Simulation summary

formula, system, functional, remark, (+2/0) charge transition level above the VBM of 4H-SiC [eV]
regular C-C bond with added S in interface model 4 of SiO₂ on the polar faces of 4H-SiC, "at a depth of 1.1 Å in 4H-SiC, measured from interface 1 between its Si face (0001) and SiO₂", DFT-HSE06, one site in one model; the defect moves or rebonds away from this site; this method missed its lab check, 0.18